First-principles data

formula; case; method; remark; nuclear quadrupole coupling constant C_Q of ¹⁷O [MHz]; EFG asymmetry parameter η
amorphous InGaZnO4; O atom (bonded to 1 In and 3 Zn at 1.87 to 2.20 Å), defect-free, quenched sample 2; r²SCAN; "such values missed their lab check; a learned potential made the glass"; -2.59; 0.84